Calculated properties

Task: estimate the r²SCAN result for half-Heusler PtScSb (F-43m, No. 216) (temperature: 300).
Answer: r2SCAN Boltzmann-transport lattice thermal conductivity κl along the best-conducting direction at room temperature 12.10 W/mK, κL (avg., isotopically pure, 300 K, r2SCAN-BTE) 12.17 W/mK, four-phonon (4ph) share of scattering among the phonons responsible for heat transport at room temperature from the Peierls–Boltzmann equation in r2SCAN 4.4 %, r2SCAN BTE mean free path Λ50 at 50% thermal conductivity accumulation at room temperature 83.2 nm, aa component of the lattice thermal conductivity tensor at room temperature (BTE with r2SCAN force constants) 12.10 W/mK and κph(300 K) parallel to b from the Peierls–Boltzmann equation at the r²SCAN level 12.10 W/mK

Q: What does r²SCAN, quasi-harmonic to first order give for tetragonal Pd6MnNb (P4/mmm, No. 123)?
A: The direction-averaged linear expansion coefficient αL(300 K) computed with the r2SCAN functional is 11.25 10⁻⁶/K, the average linear thermal expansion coefficient from 300 to 1000 K calculated with r2SCAN is 11.6 10⁻⁶/K, the average Grüneisen parameter at room temperature (r2SCAN) is 2.30 and the αV BT (300 K, r²SCAN) is 6.07 MPa/K.

Q: What does r²SCAN+U give for Mn2TiO4 (Imma)?
A: The magnetization M is 0.00 Bohr magnetons per atom.
In the lab, Mn2TiO4 (spinel, Fd-3m) shows a saturation moment per atom of 0.0643 μB.

Task: estimate the HSE result for hexagonal Cd3PrP3 (P6_3/mmc, No. 194) (remark: 4f levels left out).
Answer: calculated energy band gap 1.00 eV

Q: What does r²SCANh give for monoclinic MgAg2SiS4 (Pc, No. 7) (remark: without LO-TO splitting)?
A: The top zone-centre optical mode is 528 1/cm.

Q: What does r²SCAN give for the (10-10) face of hexagonal ZnSrOSe (P6_3mc, No. 186)?
A: The surface energy γ is 0.53 J/m².

Q: What does r²SCAN give for triclinic NaPTeO5 (P-1, No. 2)?
A: The shear modulus of elasticity is 26 GPa and the Young modulus is 64 GPa.

Q: What does r²SCAN give for the (10-10) face of hexagonal WSm3O6Cl3 (P6_3/m, No. 176) (remark: 4f levels left out)?
A: The VBM depth below vacuum is 6.96 eV.

Q: What does r²SCAN+rVV10 give for the (11-20) surface of K3Na(SO4)2 (P-3m1)?
A: The surface energy γ is 0.49 J/m².

Task: estimate the r²SCAN result for the (0001) face of hexagonal Ta3FeS6 (P6_322, No. 182).
Answer: surface energy γ 0.60 J/m²

Task: estimate the HSE result for monoclinic Bi2SrO4 (C2/m, No. 12).
Answer: calculated energy band gap 3.73 eV

Q: What does r²SCAN+rVV10, from the Fermi surface give for hexagonal TaRaSe3 (P6_3/mmc, No. 194)?
A: The mean plasma energy ħω_p is 2.05 eV.

Q: What does r²SCAN give for Ca2Ni2Rh (Immm)?
A: The heat of formation is -0.24 eV per atom.

Q: What does r²SCAN give for hexagonal Bi7Rh12Sr2 (P-6, No. 174)?
A: The ratio of the second-largest to the largest principal plasma energy is 0.70, the solar absorptivity of a planar surface is 44 %, the visible light transmittance of a film 10 nm thick is 28 %, the plasmonic FOM (−Re ε/Im ε) at 633 nm is 0.07, the R at 633 nm is 54 % and the reflectance contrast between polarisations at 633 nm is 6 points.

Task: estimate the r²SCAN result for tetragonal Al2SiTe (I-42d, No. 122).
Answer: calculated density 3.29 g/cc, energy above the lowest-energy combination of other phases 37 meV per atom and cohesion energy 3.73 eV per atom

Q: What does Boltzmann equation in r²SCAN give for monoclinic Cu2SiS3?
A: The fractional contribution of intermode tunnelling to κph at room temperature from the phonon Boltzmann equation in r2SCAN is 3.42 %, the lattice thermal conductivity anisotropy ratio κ_max/κ_min at room temperature (BTE, r2SCAN) is 1.20, the κ_lat along the lowest-conductivity axis (T = 300 K, BTE, r²SCAN) is 4.23 W/mK, the mean phonon Γ/ω (r2SCAN, 300 K) is 3.8 % and the Tr(κL)/3 at room temperature from DFT (r2SCAN) and the Boltzmann transport equation is 4.54 W/mK.
In the lab, it shows a thermal conductivity of 1.2 W/(m K) (low-temperature allotrope, polycrystal, 298 K).

Q: What does phonons at Γ and the response to a field (r²SCAN+rVV10) give for In7GaP8 (F-43m)?
A: The static dielectric constant εs (AMSET input) is 12.5 and the effective phonon energy for polar optical scattering is 43 meV.

Task: estimate the r²SCAN result for CeZrSb (I4/mmm).
Answer: calculated energy band gap 0.00 eV

Q: What does HSE give for tetragonal IrMnO4 (I4_1md, No. 109)?
A: The phonon mean free path at 50% cumulative lattice thermal conductivity at room temperature (BTE, HSE06) is 184.6 nm and the fractional four-phonon scattering rate Γ4/Γ_tot of heat-carrying phonons at room temperature from the HSE06 Boltzmann transport equation (BTE) is 2.0 %.

Q: What does r²SCAN+rVV10 give for hexagonal CrNbGe (P-62m, No. 189)?
A: The calculated density is 7.83 g/cc, the energy above the lowest-energy combination of other phases is 17 meV per atom, the cohesion energy is 5.18 eV per atom and the density of states at the Fermi energy is 0.71 per eV per atom.

Task: estimate the r²SCAN result for orthorhombic InZnAsTe (Pmn2_1, No. 31).
Answer: magnetization M 0.00 Bohr magnetons per atom

Q: What does PBE0 give for LiBiF4 (I41/a)?
A: The calculated energy band gap is 6.99 eV.

Task: estimate the GLLB-SC result for CsCl-type CsBr.
Answer: calculated Eg,dir − Eg (GLLB-SC) 0.00 eV

Task: estimate the HSE result for 1T-HfS2 (P-3m1).
Answer: calculated energy band gap 1.85 eV
When HfS2 (P-3m1) is measured, the band gap is 1.96 eV.

Task: estimate the r²SCAN result for the (011) face of monoclinic Al2Sr3O6 (P2_1, No. 4).
Answer: surface energy γ 0.94 J/m²

Q: What does Meep, on r²SCAN give for AcHg2O (P4/nmm)?
A: The wire-grid polarizer extinction ratio at 248 nm is 9.1 dB and the transmission of the wire grid at 248 nm is 33 %.

Task: estimate the the bands' velocities (r²SCAN, with PBEsol's spin-orbit correction) result for orthorhombic Zn2PtCa (Cmcm, No. 63) (spin-orbit: if heavy).
Answer: unscreened plasma frequency ωp from the r²SCAN functional 4.32 eV

Task: estimate the r²SCAN+U+rVV10 result for monoclinic Ti3Ca2O8 (C2/m, No. 12).
Answer: calculated minimum direct band gap 3.57 eV

Q: What does r²SCAN give for the (332) surface of Nb8Tc (I4/mmm)?
A: The work function Φ is 3.78 eV.

Task: estimate the r²SCAN result for NiMn2Te4 (Fd-3m).
Answer: heat of formation -0.38 eV per atom

Q: What does HSE give for cubic Mg3CuO4 (Pm-3m, No. 221)?
A: The heat of formation is -2.22 eV per atom.

Task: estimate the r²SCAN result for YAG (Al5Y3O12) (Ia-3d, No. 230).
Answer: incompressibility 187 GPa
In experiments on it, the bulk modulus is 180 GPa.